crystal	symmetry	case	functional	remark	result
TiMoS2Se2	P-6m2	Cl substituting for S, 1 in 8	PBE+D3(BJ)	-	N(E) within ~0.4 eV of EF 0.437 states/eV per atom
NbTa₃C₄	I4/mmm	-	PBE	-	N(E) within ~0.4 eV of EF 0.327 states/eV per atom
tetrapalladium sulfide (Pd₄S)	P4̄2₁c	-	PBEsol	-	N(E) within ~0.4 eV of EF 0.573 states/eV per atom
Zr₂HfCN₂	Fmm2	-	PBE	doubtful: the k-mesh, or the interpolation on it, may be too coarse	N(E) within ~0.4 eV of EF 0.245 states/eV per atom
diplatinum silicide (Pt₂Si)	P31m	Sb atom occupying a Si lattice site (9-fold site), 1 in every 9 substituted	PBE	-	N(E) within ~0.4 eV of EF 0.153 states/eV per atom
MoHfN₂	P6̄m2	-	LDA	-	N(E) within ~0.4 eV of EF 0.281 states/eV per atom
MoTiS₂Te₂	P3m1	Sb atom occupying a S lattice site (next to 3 Mo), 1 in every 8 substituted	LAK	-	N(E) within ~0.4 eV of EF 0.425 states/eV per atom
BiTlNa₆	R3̄m	neutral Bi-site vacancy, 32 atoms per supercell	LDA	-	N(E) within ~0.4 eV of EF 0.405 states/eV per atom
hafnium nitride (HfN)	I4/mmm	neutral H at an interstitial site, biaxial ε∥ = -1% on (001), 32 atoms/cell	PBE	-	N(E) within ~0.4 eV of EF 0.271 states/eV per atom
rock-salt tantalum carbide	Fm3̄m	-	PBEsol	-	N(E) within ~0.4 eV of EF 0.309 states/eV per atom
MoNb₇N₈	Pmm2	neutral Nb-site vacancy (site 2 of 5), 32 atoms per supercell	rev-vdW-DF2	-	N(E) within ~0.4 eV of EF 0.292 states/eV per atom
B20 NiSi	P213	Fe substituting for Ni, 1 in 16	r²SCAN	doubtful: the average over energy may be far from the value at the Fermi level itself, and can even change the other way	N(E) within ~0.4 eV of EF 0.307 states/eV per atom
NbSeTe	P3m1	Sb atom occupying a Se lattice site (site 2 of 4), doped with 25% antimony	PBE+D3(BJ)	-	N(E) within ~0.4 eV of EF 0.772 states/eV per atom
NiCoSi₄	R3̄m	neutral antisite Ni on the Si sublattice (10-fold site), 24 atoms per supercell	WC	-	N(E) within ~0.4 eV of EF 0.349 states/eV per atom
AlGa₂PSb₂	P3m1	-	PBEsol	-	N(E) within ~0.4 eV of EF 0.061 states/eV per atom
Al2AsN	Cm	-	r²SCAN	-	N(E) within ~0.4 eV of EF 0.035 states/eV per atom
iridium oxide (IrO₂)	P4₂/mnm	neutral B at an interstitial site, 24 atoms per supercell	PBE	-	N(E) within ~0.4 eV of EF 0.422 states/eV per atom
Sn₃CuZr₅	P6₃/mcm	neutral Cu interstitial, 36 atoms per supercell	LDA	-	N(E) within ~0.4 eV of EF 0.714 states/eV per atom
Zn₃V	Pm3̄m	Nb atom occupying a vanadium lattice site, 1 in every 8 substituted	PBEsol	-	N(E) within ~0.4 eV of EF 0.484 states/eV per atom
PtMg₂Li	Fm3̄m	neutral Li-site vacancy, 32 atoms per supercell	optB88-vdW	-	N(E) within ~0.4 eV of EF 0.332 states/eV per atom
Re₂YGeC	Cmcm	-	PW91	-	N(E) within ~0.4 eV of EF 0.562 states/eV per atom
ZnCuO₂	P3m1	neutral antisite Zn on the Cu sublattice (site 3 of 3), 48 atoms per supercell	r2SCAN+D3(BJ)	-	N(E) within ~0.4 eV of EF 0.653 states/eV per atom
Mn2NH	R-3m	-	r²SCAN	-	N(E) within ~0.4 eV of EF 0.481 states/eV per atom; DOS spin polarization near EF 4.04 %; largest local spin magnetic moment μ_spin 2.683 Bohr magnetons
ZrCuSi2	P4/nmm	-	PBE	-	N(E) within ~0.4 eV of EF 0.345 states/eV per atom
Cu₂SrSb₂	P4/nmm	neutral Sr interstitial, 30 atoms per supercell	PBEsol	-	N(E) within ~0.4 eV of EF 0.281 states/eV per atom
NaFeAs	P4/nmm	neutral H interstitial, 24-atom cell	PBEsol	-	N(E) within ~0.4 eV of EF 0.531 states/eV per atom
Hf2SSeTe2	Cm	-	PBE+D3(BJ)	-	N(E) within ~0.4 eV of EF 0.199 states/eV per atom
molybdenum mononitride (MoN)	P6₃/mmc	-	r²SCAN	-	N(E) within ~0.4 eV of EF 0.394 states/eV per atom
CrZr₂HfN₄	R3m	Ni atom occupying a Cr lattice site, 1 in every 4 substituted	PBE	-	N(E) within ~0.4 eV of EF 0.330 states/eV per atom; DOS spin polarization near EF -11.50 %; net spin magnetic moment per cell 6.998 Bohr magnetons; largest local spin magnetic moment μ_spin 2.264 Bohr magnetons
NiAs-type CrTe	P63/mmc	Br substituting for Te, 16.7% Br	AM05	-	N(E) within ~0.4 eV of EF 0.647 states/eV per atom; DOS spin polarization near EF 36.78 %; net spin magnetic moment per cell 22.7 Bohr magnetons; largest local spin magnetic moment μ_spin 3.487 Bohr magnetons
AgCsF₃	I4/mcm	-	PBEsol	-	N(E) within ~0.4 eV of EF 0.245 states/eV per atom
Cu₂AgAl	P2/m	-	PBEsol	-	N(E) within ~0.4 eV of EF 0.283 states/eV per atom